First-principles data

1. hexagonal B2Nb: WC DOS within ~0.4 eV of EF 0.333 states/eV per atom